SnInPd<sub>2</sub>Ba (space group P4/nmm) by r2SCAN → calculated bandgap energy 0.00 eV
Ti<sub>5</sub>Fe<sub>11</sub>O<sub>24</sub> (space group P1) by HSE06 → calculated bandgap energy 1.51 eV
Bi<sub>2</sub>Mg<sub>2</sub>Ba (space group I4/mmm) by r²SCAN+rVV10 → calculated bandgap energy 0.46 eV
NpOF<sub>3</sub> (space group C2/m) by HSE06 → calculated bandgap energy 3.66 eV